- C2H5* dissociation into CH3* and CH2* on Mo(111): optB88-vdW//rev-vdW-DF2 (remark: the same calculation in rev-vdW-DF2 missed its lab check) E_a from the adsorbed reactant 1.07 eV
- the reaction CuO(acac)* → CuO* + acac* on Cu(111), acac: acetylacetonate: optB88-vdW//rev-vdW-DF2 (remark: the same calculation in rev-vdW-DF2 missed its lab check; an earlier saddle may be higher) E_a from the adsorbed reactant 0.87 eV